When KHgSe (C2/m) is calculated with MACE-MPA-0 (machine-learned potential), the formation enthalpy is -0.68 eV atom⁻¹.
When MgAuP (P63/mmc) (P = 8 GPa) is calculated with r²SCAN, the atomic volume is 16.7 Å³/atom.
We ran SevenNet-l3i5 (machine-learned potential) on Hf4Ta4MnRu7 (P-43m) and found that its formation enthalpy is -0.56 eV atom⁻¹.
We ran SevenNet-l3i5 (machine-learned potential) on ZrNi2Ge (P63/mmc) and found that its atomic volume is 14.6 Å³/atom.